Simulation summary

Ge1 Sn1 in P63mc, no. 186 was studied in DFT-PBEsol, where its E_f equals 0.07 eV/atom.